Calculated properties

InGaZnO4 (amorphous), O atom (bonded to 2 In, 1 Ga and 1 Zn; to 3 In, 1 Ga and 1 Zn without the defect; 2.87 Å from the defect) at an O vacancy (charge 0; the missing O was bonded to 3 In and 1 Ga; nearest metals In at 1.8 Å, In at 2.0 Å, In at 2.2 Å, Ga at 2.4 Å and Ga at 3.3 Å) / r2SCAN meta-GGA (remark: such values missed their lab check; a learned potential made the glass) / ¹⁷O quadrupolar coupling constant C_Q: 1.22 MHz / EFG asymmetry parameter η: 0.85